Calculated properties

PBEsol run on monoclinic BaNaO₆Ta₂ in C2/m, N dopant on an O site (site 2 of 2), 1 in every 18 substituted finished: substitution energy E_sub = 2.8 eV
PBEsol run on orthorhombic Au₇CuIn₂Sb₂ in Fmmm, Zn dopant on an Au site (6-fold site), 1 in every 14 substituted (remark: doubtful) finished: substitution energy E_sub = 0.5 eV
r²SCAN+SOC run on ZrIrGa5 in P4/mmm, Li substituting for Ga (12-fold site), 1 in 20 (remark: doubtful) finished: substitution energy E_sub = -0.4 eV
HSE06 run on orthorhombic ordered AlAs₀.₈₇₅Sb₀.₁₂₅ in Pmm2, Si dopant on an Al site (site 6 of 6), 1 in every 16 substituted (remark: doubtful: it includes the strain energy of another functional's geometry) finished: substitution energy E_sub = 2.2 eV